DFT results

rhombohedral VZrSi2 (space group R-3m, rhombohedral) by PET-MAD-S 1.6 (machine-learned potential) (remark: doubtful: it relaxed to a cell whose proportions differ from the given one's by over 8%; without LO-TO splitting) -> highest optical phonon frequency at Γ 415 cm^-1
rhombohedral NbTaLi2O6 (space group R3, rhombohedral), under biaxial strain of -1.5% in the (0001) plane by GGA-PBE (remark: doubtful) -> conduction-band effective mass 2.42 mₑ
orthorhombic lanthanum lutetium oxide (space group Pnma, orthorhombic) by GGA-PBE -> mass density 8.033 g/cm^3, average nearest-neighbor distance ⟨d_NN⟩ 2.257 angstrom, a-axis lattice constant 6.050 angstrom, b-axis lattice constant 8.454 angstrom, unit cell dimension c 5.850 angstrom, mean distance between the lutetium site and the 6 closest atoms 2.237 angstrom
tetragonal CuLi3O3 (space group P42/mnm, tetragonal), under biaxial strain of +3% in the (001) plane by GGA-PBE -> a-axis lattice constant 9.034 angstrom, unit cell dimension c 3.521 angstrom, mass density 3.060 g/cm^3, average nearest-neighbor distance ⟨d_NN⟩ 1.903 angstrom, shortest bond length from Cu to its first coordination sphere 1.857 angstrom, distance from copper to the furthest atom in its first coordination sphere 1.906 angstrom; vs measured: unstrained CuLi3O3 (Li3AuO3 type, P42/mnm): a = 8.71, c = 3.58 Å (powder, X-ray diffraction), density 3.17 g/cm³ (powder)